First-principles data

- PtSSe3Zr in Cm, 2D slab, 1 monolayer: r2SCAN+D3(BJ) (remark: doubtful) ionisation energy 5.71 eV
- Al5AsSb4 in Imm2, (100) surface, 4.3 Å film: HSE ionisation energy 5.69 eV
- BaBiFMg(100) surface in P4/nmm, 13.9 Å slab: r²SCAN ionisation energy 3.35 eV
- BiTe4Tl5, thin (110)-oriented layer, thickness ≈ 9 Å, indices referred to the ordered cell, Ag substituted for the outermost Tl: r²SCAN ionisation energy 4.89 eV
- As2Zn(001) surface in P21/c, 11.7 Å slab: SCAN+rVV10 ionisation energy 5.21 eV
- AuH2Li(11-20) surface in R-3m, 4.7 Å slab: r2SCAN+D3(BJ)-ATM ionisation energy 5.15 eV
- Al2Ga3N2Sb3(010) surface in Cm, 3.8 Å slab: DFT-LDA ionisation energy 5.35 eV
- AsS4Y in P-1, 2D slab, 1 monolayer: HSE12 ionisation energy 7.65 eV
- NiAs-type MgSe in P63/mmc, (10-10) surface, 10.0 Å film: HISS+SOC ionisation energy 6.94 eV
- ordered InAs0.4Sb0.6(010) surface in Cm, 6.7 Å slab: GGA-PBEsol ionisation energy 4.73 eV
- Cl2N2S3, Br substituting for S (Br_S) (site 3 of 3) in a sheet, 1-in-15 replacement: GGA-PBEsol (remark: doubtful) ionisation energy 5.62 eV
- Pt3S5Te in Cm, 2D slab, 1 monolayer: r2SCAN+D3(BJ) (remark: doubtful) ionisation energy 5.53 eV
- Y2VAsO8 in I-4m2, (100) surface, 10.6 Å film: rSCAN ionisation energy 7.74 eV
- Al2BP2As in P3m1, (11-20) surface, 9.2 Å film: HSE ionisation energy 5.57 eV
- HIOPb in C2/m, 2D slab, 3-layer stack: HSE ionisation energy 6.25 eV
- ordered ZnS0.6Se0.4(100) surface in Imm2, 7.7 Å slab: GGA-PBEsol ionisation energy 5.90 eV
- Bi2GaSbTe6, 2D slab: HSE ionisation energy 5.42 eV
- S9SeSn4Ti in Cm, 2D slab, 2-layer stack: vdW-DF-cx ionisation energy 6.14 eV
- S3Ti, neutral S-on-Ti antisite (S_Ti) in a sheet, periodic cell with 32 atoms: HSE (remark: doubtful) ionisation energy 5.42 eV
- BaSSe in Cmcm, 2D slab, 1 monolayer: r2SCAN+D3(BJ) ionisation energy 4.98 eV
- Br4CrLi, neutral Cr-site vacancy (V_Cr) in a sheet, periodic cell with 36 atoms: r²SCAN ionisation energy 7.09 eV
- Cl4FeLi(100) surface in I-4, 11.1 Å slab: HSE03 ionisation energy 8.86 eV
- HfIn2O5, thin (001)-oriented layer, thickness ≈ 11 Å, indices referred to the ordered cell, Ga substituted for the outermost In: GGA-PBEsol ionisation energy 6.91 eV
- CsIBr2 in R-3m, (11-20) surface, 9.6 Å film: vdW-DF3-opt1 ionisation energy 5.81 eV
- IO2Ta in Cmcm, 2D slab, 1 monolayer: HSE12s ionisation energy 6.20 eV
- Mn2O8WZr(010) surface in Cmmm, 3.5 Å slab: r²SCAN (remark: not the ground state) ionisation energy 7.40 eV
- Ga3NPSb(010) surface in Cm, 7.5 Å slab: HISS ionisation energy 5.72 eV
- AlCu2FeO4(10-10) surface in P-3m1, 4.9 Å slab: r²SCAN ionisation energy 4.96 eV
- AuCaSnY(110) surface in F-43m, 5.2 Å slab: r²SCAN ionisation energy 3.49 eV
- InGa4P4Sb in Imm2, (100) surface, 6.0 Å film: WC ionisation energy 5.22 eV
- IrRbTe2(11-20) surface in R-3m, 8.2 Å slab: r²SCAN ionisation energy 3.40 eV
- RbSnInCl6 in P312, (11-20) surface, 10.6 Å film: optB88-vdW ionisation energy 6.81 eV